transition-state theory on optB88-vdW//r2SCAN+rVV10 (no better than guessing on published processes) predicts that the initial uptake of (diisopropylamino)silane after the inhibitor aniline (100 Pa; a layer with a one-molecule gap in each cell wherever it stays) on bare W(110) surface relative to amorphous SiO2 with 4.1 OH nm⁻² (10 Pa precursor partial pressure) (remark: r2SCAN+rVV10 missed its lab check on sticking probabilities; first steps on ideal surfaces, not a film's selectivity; one patch of a glass that a learned potential made; the reference surface relaxed to a lower form; the slab has a lower form; this approach missed its lab check on selectivity; uptake on W(110) may be too high) has a log10 of the W(110)/SiO2 uptake rate ratio at 150 °C of 0.0, a log10 of the W(110)/SiO2 uptake rate ratio at 250 °C of 0.0 and a log10 of the W(110)/SiO2 uptake rate ratio at 350 °C of 0.1.